crystal	space group	system	functional	remark	principal ¹⁷⁷Hf hyperfine value (smallest in size) [MHz]	principal ¹⁷⁷Hf hyperfine value (middle in size) [MHz]	principal ¹⁷⁷Hf hyperfine value (largest in size) [MHz]
o-hafnium dioxide	Pca2_1	pair made of a fluorine-on-oxygen substitution and an yttrium-on-hafnium substitution, charge -1, spin 1/2, on the O site with 3 Hf at a mean 2.10 Å, about C1 symmetry, nucleus: Hf with 7 O at 2.04 to 2.27 Å, 5.75 Å from the atom with the most spin	HSE06 hybrid DFT	hardly checked against measurements for such a metal; this charge is never the stable one; the electron may be partly the host's own; the orbital term is left out, and may be large; the isotropic part lacks core polarization	14.1	14.6	15.5